Simulation summary

DFT-r2SCAN gives K$_2$CaF$_4$ (I4/mmm, tetragonal) an elastic shear modulus of 21 GPa and a modulus of elasticity in tension of 53 GPa.
DFT-r2SCAN gives Ag$_5$Fe$_4$Ga$_3$Se$_{12}$ (C2, monoclinic) an elastic shear modulus of 16 GPa and a modulus of elasticity in tension of 44 GPa.
DFT-r2SCAN gives Li$_6$Hf$_2$TiN$_6$ (P$\bar{3}$1m, trigonal) an elastic shear modulus of 128 GPa and a modulus of elasticity in tension of 296 GPa.
r2SCAN+D4 gives Ge2Te3 (R-3m) an elastic shear modulus of 7 GPa and a modulus of elasticity in tension of 19 GPa.